{"formula": "Pb4Hg3S6Se", "sg": "R3m", "xc": "GGA-PBEsol", "E_form [eV per atom]": -0.2}
{"formula": "monoclinic SnGe4C", "sg": "Cm", "xc": "HSE06 hybrid DFT", "remark": "doubtful: it includes the strain energy of another functional's geometry", "E_form [eV per atom]": 0.4}
{"formula": "monoclinic Sr2ZrHfO6", "sg": "C2/m", "xc": "optB88-vdW", "remark": "doubtful: it includes the strain energy of another functional's geometry", "E_form [eV per atom]": -3.7}
{"formula": "orthorhombic MoPt3", "sg": "Pmmn", "xc": "r2SCAN+SOC", "E_form [eV per atom]": -0.3}
{"formula": "rhombohedral YRhH6", "sg": "R-3m", "xc": "MS0", "E_form [eV per atom]": -0.5}
{"formula": "rhombohedral Zr3WSe8", "sg": "R-3m", "xc": "r2SCAN+rVV10", "E_form [eV per atom]": -1.2}
{"formula": "cubic MoCo4Pt", "sg": "F-43m", "xc": "TM", "remark": "doubtful", "E_form [eV per atom]": 0.0}
{"formula": "TiAu4Zn3", "sg": "I41/amd", "xc": "SG4", "E_form [eV per atom]": -0.3}
{"formula": "monoclinic TaHf2S2Se4", "sg": "Cm", "xc": "PET-OMat-S (machine-learned potential)", "remark": "doubtful: it includes the strain energy of another functional's geometry", "E_form [eV per atom]": -1.2}
{"formula": "Tl2TaCl2Br4", "sg": "C2/m", "xc": "N12", "remark": "doubtful: it includes the strain energy of another functional's geometry", "E_form [eV per atom]": -0.9}
{"formula": "monoclinic AgHgPS2O2", "sg": "C2", "xc": "r2SCAN meta-GGA", "E_form [eV per atom]": -0.9}
{"formula": "orthorhombic IrPt4", "sg": "Immm", "xc": "r2SCAN meta-GGA", "remark": "doubtful: it includes the strain energy of another functional's geometry", "E_form [eV per atom]": 0.1}
{"formula": "orthorhombic Cu2ZrSe2Te", "sg": "Imm2", "xc": "HSE06 hybrid DFT", "remark": "doubtful: it includes the strain energy of another functional's geometry", "E_form [eV per atom]": -0.6}
{"formula": "tetragonal Li2InGaS4", "sg": "I-42m", "xc": "GGA-PBEsol", "E_form [eV per atom]": -1.0}
{"formula": "orthorhombic Ni2SnSb", "sg": "Amm2", "xc": "r2SCAN meta-GGA", "remark": "doubtful: it includes the strain energy of another functional's geometry", "E_form [eV per atom]": -0.1}
{"formula": "rhombohedral Sc4AgNi2Hg", "sg": "R-3m", "xc": "r2SCAN+rVV10", "E_form [eV per atom]": -0.4}
{"formula": "hexagonal GaPO4", "sg": "P6222", "expt.": "GaPO4 (trigonal, P3121): formation enthalpy = -1413 kJ/mol", "xc": "GGA-PBEsol", "E_form [eV per atom]": -2.2}
{"formula": "SrZnIn3", "sg": "I4mm", "xc": "DFT-LDA", "remark": "doubtful: it includes the strain energy of another functional's geometry", "E_form [eV per atom]": -0.4}
{"formula": "tetragonal Ba2LiIn7", "sg": "P-4m2", "xc": "PET-OMAD-S (machine-learned potential)", "E_form [eV per atom]": -0.4}
{"formula": "cubic Ca4Te3S", "sg": "Pm-3m", "xc": "r2SCAN meta-GGA", "E_form [eV per atom]": -2.0}
{"formula": "orthorhombic Be5STe4", "sg": "Imm2", "xc": "PET-OMat-S+D3(BJ) (machine-learned potential)", "E_form [eV per atom]": -0.4}
{"formula": "tetragonal Sr3Ga", "sg": "P4/mmm", "xc": "GGA-PBEsol", "E_form [eV per atom]": -0.2}
{"formula": "RbCuFeTe2", "sg": "I-4m2", "xc": "r2SCAN meta-GGA", "remark": "not the ground state; doubtful: the run may have ended in a false, metastable or unconverged electronic or spin state", "E_form [eV per atom]": -0.5}
{"formula": "Pb7S5Se2", "sg": "R-3m", "xc": "r2SCAN meta-GGA", "E_form [eV per atom]": -0.7}